First-principles data

a-SiO2 with an OH site density of 4.1 sites/nm², reaction O-[C3H9Si]* + MoOF4 → O-MoOF3* + [C3H9Si]F at a full inhibitor layer of (dimethylamino)trimethylsilane (bound by SiMe3(NMe2) + H* → SiC3H9* + C2H7N; 2.8 per nm²), less one molecule per cell,, 1.45 nm² cell
functional: HSE06-D3(BJ)//r2SCAN+rVV10
remark: not checked against measurements; one patch of a glass that a learned potential made; the slab has a lower form
transition-state energy (relative to the separated reactants): 1.03 eV
activation barrier (from the adsorbed state): 1.82 eV
reaction energy (from the separated reactants to the adsorbed products): -0.73 eV
reaction energy (from the separated reactants to the separated products): -0.39 eV

OH* → H* + O* on Mo(111)
functional: RPBE//rev-vdW-DF2
activation barrier from the adsorbed reactant: 1.01 eV

O vacancy in a stack of amorphous HfO2 sandwiched between TaN(001) electrodes, 1.9 Å from the electrode's outer plane at interface 2, at a site bonded to 2 Hf + 1 Ta, 8.0×10¹³ per cm²
functional: r2SCAN
remark: one site in one model; the defect moves or rebonds away from this site; includes a wider rearrangement of the stack; another form of the defect shifts it differently; only its sign was checked against measurements
shift of the electron barrier (positive if the effective work function rises): 0.22 eV

MoOI4(ads) → MoOI3(ads) + I(ads) on hexagonal MoSi2(10-11) (Si termination)
functional: optB88-vdW//rev-vdW-DF2
remark: the same calculation in rev-vdW-DF2 missed its lab check; the saddle has no imaginary mode on a rigid slab; the saddle is mainly another motion than the bond's breaking; further bonds break past the saddle
activation barrier from the adsorbed reactant: 0.17 eV
energy of the transition state relative to the gas-phase reactant: -3.65 eV

P42/nmc-phase ZrO2 whose cation sites are 3.12% Sr and whose O sites are 1.56% vacant, the vacancies compensating the dopant, clamped to the polar phase's (111) plane at +1% biaxial strain, in its own lowest orientation, one quasi-random Zr31SrO63 cell
functional: HSE06 on r2SCAN+rVV10 geometries
remark: not checked against measurements
theoretical band gap (counting any defect levels): 5.55 eV

diamond cubic Si, tantalum interstitial (Ta_i), charge +2, spin 3/2, about Td symmetry
functional: HSE06
remark: sensitive to the k-mesh
net spin on all the Si atoms: 1.86 electrons
net spin on all the Ta atoms: 1.14 electrons

non-crystalline In-Zn oxide of metal composition In:Zn = 1:3, O atom (bonded to 1 In and 3 Zn; to 1 In and 2 Zn without the defect; 2.68 Å from the defect) at interstitial H (charge -1; as H on metal; nearest metals Zn at 1.7 Å, In at 1.9 Å, Zn at 2.6 Å, Zn at 2.8 Å and Zn at 3.2 Å)
functional: r2SCAN
remark: not checked against measurements; a learned potential made the glass; usually not the lowest form at this charge; without the cell's charged background, about 0.2 eV higher per unit of positive charge; with the core hole its sign may differ
initial-state O 1s binding-energy shift (relative to its element's mean in the defect-free film): -0.36 eV
initial-state O 1s binding-energy shift (relative to the same atom without the defect): -0.10 eV

baddeleyite (ZrO2), lithium substitutional on zirconium (LiZr), in its lowest form at each charge
functional: HSE06
remark: a doubtful state; the supercell may bias an open shell's anisotropy; not checked against measurements
lowest principal value of the elastic dipole (positive if it expands the crystal) (charge 0): -2.4 eV
middle principal value of the elastic dipole (positive if it expands the crystal) (charge 0): 1.1 eV
highest principal value of the elastic dipole (positive if it expands the crystal) (charge 0): 8.0 eV

OSG (SiCOH) with two methyl groups per three Si atoms (modeled as Si27C18O45H54), one Ne atom, at one cell's lowest site, centred 2.35 Å from the nearest atom of the undisturbed glass, closest contact Ne to H 2.49 Å
functional: rev-vdW-DF2 on r2SCAN+rVV10 geometries
remark: not checked against measurements; the glass is a bond-switching model
solution energy (from the free gas, negative if bound): -0.04 eV

β-Si3N4, zinc substitutional on silicon (ZnSi)
functional: HSE06
zero phonon line (electron capture at charge -1): 4.28 eV
relaxation energy (electron capture at charge -1): 0.84 eV
mean phonon energy (electron capture at charge -1): 93 meV
lower bound on the Huang Rhys factor (electron capture at charge -1): 9.0
classical barrier to nonradiative capture (electron capture at charge -1): 3.51 eV
emission peak if radiative (electron capture at charge -1): 3.44 eV

gas-phase reaction AgEt → Ag + Et
functional: ωB97M(2)//PBE0-D3(BJ)
bond dissociation enthalpy at 298 K: 162.5 kJ/mol

In-Ga-Zn oxide (amorphous, 1:3:2 metal atomic ratio), O atom (bonded to 1 In and 2 Ga; 1.85 Å from the defect) at interstitial H (charge -1; as a hydroxyl; nearest metals Zn at 2.3 Å, Ga at 2.4 Å, Ga at 2.4 Å, In at 2.8 Å and In at 3.2 Å)
functional: r2SCAN
remark: not checked against measurements; a learned potential made the glass; metals trap two of the electrons, and in HSE06 such forms are almost never as stable as charge +1; includes a lasting rearrangement of the glass; without the cell's charged background, about 0.2 eV higher per unit of positive charge; with the core hole its sign may differ
initial-state O 1s binding-energy shift (relative to its element's mean in the defect-free film): 0.36 eV
initial-state O 1s binding-energy shift (relative to the same atom without the defect): 0.30 eV

HfRuSb (F-43m), r2SCAN structure
functional: LAK
product ρλ of resistivity and mean free path (constant mean free path): 10.6 ×10⁻¹⁶ Ω m²

gaseous cyclohexene
functional: ωB97M-V without VV10//ωB97X-D3(BJ)
dipole moment: 0.35 D
mean static electronic polarizability: 10.6 Å³

Li2PdAl (F-43m)
functional: r2SCAN+SOC
remark: not checked against measurements
Fermi surface area summed over both spins: 36.9 Å⁻²
mean Fermi velocity: 9.72 ×10⁵ m/s
density of states at the Fermi level: 0.348 states/(eV atom)

unsupported (101) nanosheet comprising 8 cationic layers of orthorhombic Pca21-Hf0.5Zr0.5O2, polar axis c, Hf and Zr in alternate planes, in-plane lattice relaxed, with areas as cut, with 1 × (OH⁻ added on the positive face and H⁺ added on the negative face) per 37 Å² cell
functional: r2SCAN on r2SCAN+rVV10 geometries
remark: not checked against measurements; rough, as the bare film leaves this phase
energy change from the bare film (per pair of charges put on the faces, taking up H2O, negative if favorable): -0.089 eV

gaseous Co(OH)2, name: dihydroxocobalt
functional: ωB97M-V//ωB97X-D3(BJ)
ground-state spin multiplicity: 4

In-Ga-Zn oxide (amorphous, 2:2:1 metal atomic ratio), In atom (bonded to 6 O; 2.63 Å from the defect) at interstitial H (charge -1; as a hydroxyl; nearest metals In at 2.6 Å, In at 2.8 Å, In at 2.9 Å, Ga at 3.0 Å and In at 3.1 Å)
functional: r2SCAN
remark: not checked against measurements; a learned potential made the glass; the structure isn't a minimum in HSE06; metals trap two of the electrons, and in HSE06 such forms are almost never as stable as charge +1; includes a lasting rearrangement of the glass; without the cell's charged background, about 0.2 eV higher per unit of positive charge; with the core hole its sign may differ
initial-state In 1s binding-energy shift (relative to its element's mean in the defect-free film): -0.01 eV
initial-state In 1s binding-energy shift (relative to the same atom without the defect): 0.25 eV

bare TiN(100), surface Ti atom (bonded to 5 N, and to Cl of the adsorbate; 0.1 Å below the adsorbate-free surface's top heavy atom; one of 3 alike) beside reacted SiCl4 (split into Cl3Si (on Ti) and Cl (on Ti)), coverage 0.86 per nm²
functional: RPBE ΔSCF on r2SCAN+rVV10 geometries
remark: its lab check passed, but had no case like this; its calibration, in a metal, may not carry over; other products may be lower
core-level Ti 2p3/2 binding energy (from the Fermi level, calibrated to one measured line): 454.95 eV

interstitial O in amorphous In-Zn oxide (In:Zn = 2:1), at a site where it rests at charge 0 as a peroxide ion, with O bonded to In at 2.18 Å, In at 2.28 Å, In at 2.38 Å, In at 2.59 Å, and O bonded to In at 2.23 Å, In at 2.33 Å, In at 2.49 Å, Fermi level at the conduction band minimum, against ½O2
functional: HISS
remark: a learned potential made the glass; not checked against measurements, and a related check on crystals missed; a single hole may be bound too weakly; one site in one model; a lower form of another sort isn't counted
formation energy (charge -1): 0.38 eV

GaN (P6_3mc), ordered alloy with Al substituting for 1 of 2 Ga atoms, wurtzite structure, neutral GaAlN2 cell of symmetry P3m1, Al fills whole (0001) planes, in tension along [0001], other stresses relaxed
functional: r2SCAN
true tensile stress (at 15% tensile strain): 38.1 GPa
true tensile stress (at 16.2% tensile strain): 37.4 GPa
true tensile stress (at 17.5% tensile strain): 34.5 GPa

bixbyite In2O3 (Ia-3), sodium substitutional on indium (NaIn), on the 24d site with 6 O neighbours at a mean 2.19 Å
functional: r2SCAN
Bader charge of the Na atom (defect charge 0): 0.86 e
Bader charge of the Na atom (defect charge -2): 0.87 e

gas-phase dissociation Ti(NMe2)3⁺ → Ti(NMe2)2⁺ + NMe2
functional: ωB97M-V//ωB97X-D3(BJ)
remark: not checked against measurements
dissociation energy at 0 K: 3.51 eV

gas-phase dissociative electron attachment e⁻ + ZnEtCl → ZnEt⁻ + Cl
functional: r2SCAN-D4//ωB97X-D3(BJ)
remark: not checked against measurements
thermochemical threshold energy at 0 K: 3.93 eV